With r²SCAN, we obtain for TaBa$_{2}$RbO$_{5}$(010) surface (Immm) (12.9 Å slab) a specific surface energy of 0.8 J m-2.

With r²SCAN+SOC, we obtain for Ti$_{3}$ZrN$_{2}$(010) surface (Amm2) (10.4 Å slab) a specific surface energy of 2.3 J m-2.